Computed values

FeOCl (space group Pmmn), using the Hubbard-U-corrected r2SCAN-rVV10 structure
functional: G₀W₀@r²SCAN+U with spin-orbit coupling
computed band gap: 3.4 eV
lab value: band gap = 1.9 eV

phenakite-type Li₂BeF₄
functional: rVV10
computed band gap: 7.3 eV

alpha-KNO₃
functional: DFT-PBE
computed band gap: 3.0 eV

Na₂CdGe₂S₆ (space group Cc), based on the r2SCAN crystal structure
functional: G₀W₀@r²SCAN
computed band gap: 4.1 eV

CsGeB3O7 (space group Pna21), on the r2SCAN structure
functional: CAM-B3LYP
computed band gap: 9.9 eV
lab value: band gap = 5.76 eV

β-K₃AlF₆
functional: r²SCANh
computed band gap: 8.7 eV

MgGa2S4 (space group C2/c)
functional: PBE0
computed band gap: 3.9 eV

1:2 ordered perovskite Ba₃MgTa₂O₉, based on the r2SCAN crystal structure
functional: HSE06 with spin-orbit coupling
computed band gap: 4.8 eV